Tersoff (force field) run on trigonal GeSi2 in P3m1, -0.8% biaxial strain in the (11-20) plane finished: lowest optical phonon frequency at Γ (imaginary shown as negative) = 105.2 1/cm
GGA-PBEsol run on GaP finished: calculated smallest direct gap = 1.819 eV [experiment: smallest direct gap 2.78 eV (zincblende, 300 K)]
PBE+D3(BJ) run on Al2NP in P3m1 finished: ΔHf = -0.52 eV atom⁻¹
GGA-PBE run on monoclinic TaYO4 in P21, +2.4% biaxial strain in the (001) plane (remark: doubtful: it includes the strain energy of another functional's geometry) finished: ΔE vs. the undeformed cell = 1.797 meV/atom